DFT results

At the DFT-HSE06 level, Cl_{P} in zinc-blende AlP [F-43m, #216] (1 out of 27) (remark: doubtful) shows a calculated widest DOS gap near the Fermi level EF of 2.214 eV. In experiments on undoped AlP (zincblende, F-43m), the band gap is 2.45 eV (298 K, indirect).

According to DFT-HSE06, rhombohedral SrPtAl2 [R-3m, #166] has a calculated band gap of 0.00 eV.

According to optB88-vdW, substitutional vanadium on the Sn site in berndtite (SnS2) [P-3m1, #164] (1 out of 9) (remark: doubtful: it includes the strain energy of another functional's geometry) has an energy of substitution of -0.92 eV.

According to DFT-r2SCAN, neutral Vac_{Te} (next to 2 Rh, 1 Ru and 1 Te) in monoclinic RuRhTe4 [P21/c, #14] (calculated in a cell of 24 atoms) has a mean density of states in a window of roughly ±0.4 eV centred on EF of 0.376 states/eV per atom.

At the DFT-HSE06 level, neutral Rh_{Sb} in tetragonal Nb2Rh2InSb [I-42d, #122] (calculated in a cell of 24 atoms) shows a calculated widest DOS gap near the Fermi level EF of 0.278 eV and a calculated E_LUMO − E_HOMO of 0.278 eV.

At the HSE12s level, FeBi2SnO6 [P21/c] shows a largest local magnetic moment (spin contribution) of 3.634 μB.

At the DFT-PBEsol level, trigonal Pt7ZnCu [P312, #149] shows a heat of formation of -0.19 eV per atom.

At the DFT-HSE06 level, the (110) surface of Y2CoAl [P4/mmm] (7.2 Å film) shows a magnetic moment per atom of 0.20 Bohr magnetons per atom.